Formula	Space group	System	Functional	Remark	Result
Al₃Hf	I4/mmm	free-standing [110] nanowire (d = 0.79 nm), D022 structure, 16 atoms per repeat, as Al12Hf4	RPBE on rescaled r2SCAN geometries	this method missed its lab check on elements' work functions; run without spin, though it may be magnetic	work function 3.77 eV
bare Ta(110)	-	ordered monolayer of the sulfonic acid C12H26O3S (R-SO3H → RSO3* + ½ H2, R = dodecyl), 3.72 molecules per nm², 2 per cell	optB88-vdW on rev-vdW-DF2 geometries	not checked against measurements	energy of reaction per attached molecule starting from the unfunctionalised substrate and the gas (negative if downhill) -4.00 eV
Si2CN4	Aea2	Sn on C's site	r²SCAN	-	Sn–N nearest-neighbour bond length for charge +2 1.94 Å; Sn dopant offset from the lattice site at q = +2 1.76 Å; Sn–N nearest-neighbour bond length for charge +1 1.93 Å; Sn dopant offset from the lattice site at q = +1 1.14 Å; Sn–N nearest-neighbour bond length for charge 0 1.86 Å; Sn dopant offset from the lattice site at q = 0 0.63 Å
O diffusion along the Σ13 (320)[001] symmetric tilt grain boundary in fcc Cu	-	-	RPBE	the same calculation in r2SCAN missed its lab check	ΔE_seg (reference: most stable solute site in bulk Cu, negative = segregation favored) -0.95 eV
monoclinic ZrO₂	-	Ge-Y pair (Ge_Zr–Y_Zr), charge 0, spin 1/2, about C1 symmetry, nucleus: Zr with 7 O at 2.02 to 2.36 Å, 2.12 Å from the atom with the most spin	DD-PBE0 on HSE06 geometries	a lower, rearranged state exists; the isotropic part lacks core polarization	⁹¹Zr anisotropic hyperfine coupling constant b (A∥ = a + 2b) -0.88 MHz
the reaction SiH2I2* → SiH2I* + I* on Si-terminated TaSi2(10-12) precovered with 7.9 Br per nm²	-	1.53 nm² cell	optB88-vdW//rev-vdW-DF2	not checked against measurements; the surface itself rearranges; an adsorbed state may be short-lived; it may split as it lands; the layer rearranges into a higher form than its reference, and a lower one may exist; the layer has a lower arrangement that the search missed; may include a further rebuilding of the surface	ΔE_rxn (species adsorbed separately) 0.69 eV
2H-AlN	-	Ge-Sc pair (Ge_Al–Sc_Al), charge 0, spin 1/2, about C1 symmetry, nucleus: Ge with 4 N at 1.89 to 1.97 Å, part of the defect and with the most spin	HSE	this charge is never the stable one; the isotropic part lacks core polarization	smallest-magnitude principal value of the ⁷³Ge hyperfine tensor -141 MHz; intermediate-magnitude principal value of the ⁷³Ge hyperfine tensor -142 MHz; largest-magnitude principal value of the ⁷³Ge hyperfine tensor -171 MHz
HfZrO4	Pc	C on O's site next to interstitial H, on the O site with 1 Hf + 2 Zr neighbours at a mean 2.11 Å, net spin 0 μB at charge +3 and 1 μB at charge +2, in a metastable form at charge +2	HSE	it has rearranged away from the named sites; one charge is never the lowest (negative U); the carrier changes its orbital on the way; the host also self-traps holes; such barriers missed their lab check, and real ones can be far lower	classical activation energy for hole capture at charge +2, from the CC diagram 0.07 eV; nonradiative hole capture barrier in the Marcus approximation, charge state +2 before capture 0.04 eV
rhombohedral LaAlO₃	-	Al-site vacancy (V_Al), net spin 2 μB at charge +1 and 1 μB at charge 0, in a metastable form at charge 0	HISS	the same atoms are lower as another defect; this method missed its lab check	(1+/0) defect level above the top of the valence band 1.19 eV; donor ionization energy (1+/0) 4.97 eV
Os	P6₃/mmc	Cu substituting for Os at the I2 intrinsic stacking fault on (0001)	PBEsol on r2SCAN geometries	not checked against measurements; the reference site may not be converged	E_seg at the site nearest the fault plane, negative for binding -0.418 eV
cubic BAs	F-43m	Ni at the B position (Ni_B), charge -1, 2 unpaired electrons	HSE06 (partly with r2SCAN force constants) + T-matrix	not checked against measurements; leaves out scattering by the defect's spin or reorientation; from a small supercell, whose images affect the defect strongly; rough, as an atom is too loosely held to be harmonic	lowest resonant phonon-scattering frequency, sharp or broad, from the scattering phase shifts 0.43 THz
α-quartz SiO₂	P3₂21	P-O pair (P_Si–Oᵢ), net spin 1 μB at charge 0 and 0 μB at charge -1, in a metastable form at charge -1	HISS	such values missed their lab check	PL band width W(0 K) for electron capture by the 0 state 0.73 eV; PL band width W(0 K) for hole capture by the -1 state 0.70 eV